* 2H-WSe2, Er_{W} center: DD-RSH-CAM (remark: a charge may not be stable; this method missed its lab check) lowest stable defect charge state -3 e
* diamond cubic Si, As_{i} center, N↑ − N↓ equivalent to 1 μB at q = 0 and 0 μB at q = -1: HISS ΔQ (0/-1) 5.45 amu^½ Å, largest atomic displacement between the 0 and -1 charge states 0.60 angstrom